{"compound": "Fr2KSbI6", "space_group": "Fm-3m", "method": "r2SCAN+rVV10", "minimum antimony–iodine bond distance d_min [angstrom]": 2.99, "minimum potassium–iodine bond distance d_min [angstrom]": 3.27, "minimum francium–iodine bond distance d_min [angstrom]": 4.43}
{"compound": "WMo2Si6", "space_group": "C222", "method": "DFT (r2SCAN)", "nearest-neighbour Si–Si distance [angstrom]": 2.55, "minimum molybdenum–silicon bond distance d_min [angstrom]": 2.57, "minimum tungsten–silicon bond distance d_min [angstrom]": 2.57}
{"compound": "Zr3Pd4Ga4", "space_group": "Immm", "method": "DFT (r2SCAN)", "minimum palladium–gallium bond distance d_min [angstrom]": 2.53, "minimum zirconium–palladium bond distance d_min [angstrom]": 2.92}
{"compound": "CaAu2Zn2Ga2", "space_group": "R-3m", "method": "DFT (r2SCAN)", "minimum gold–gallium bond distance d_min [angstrom]": 2.53, "minimum gold–zinc bond distance d_min [angstrom]": 2.64, "minimum calcium–gallium bond distance d_min [angstrom]": 3.17}